Computed values

r2SCAN-D4//ωB97X-D3(BJ) run on gas-phase dissociative electron attachment e⁻ + ZrCl3(NEt2) → ZrCl3⁻ + NEt2 (remark: not checked against measurements; a ground state's spin is unsure) finished: thermochemical threshold Eth(0 K) = 2.41 eV